formula  space group  functional  result  lab value
Nb3Os  P4/mmm  DFT (r2SCAN)  density 11.60 g/cm³; energy above competing phases 26 meV/atom; cohesive energy 7.14 eV/atom; states at Fermi level 0.42 per eV per atom  Nb3Os (Pm-3n): density 11.59 g/cm³
LaIrP  I41md  DFT (r2SCAN)  resistivity at 300 K of a square wire 8 nm wide in r2SCAN 113.9 μΩ cm  -